First-principles data

DFT (r2SCAN) predicts that Mn6Sn6Ti (space group P6/mmm) has an E_f of -0.06 eV/atom.